First-principles data

Within r2SCAN meta-GGA, an ordered substitutional alloy with Ag occupying 1/16 of the W sites in W (tungsten) [Im-3m] (neutral W15Ag supercell, space group Pm-3m, uniaxial tension along [100], transverse stresses relaxed) is found to have a length of the most stretched W–W bond at 0% tensile strain of 3.206 Å, a length of the most stretched W–W bond at 1% tensile strain of 3.242 Å, a length of the most stretched W–W bond at 2.5% tensile strain of 3.297 Å, a length of the most stretched W–W bond at 5% tensile strain of 3.391 Å, a length of the most stretched W–W bond at 7.5% tensile strain of 3.486 Å and a length of the most stretched W–W bond at 10% tensile strain of 3.583 Å.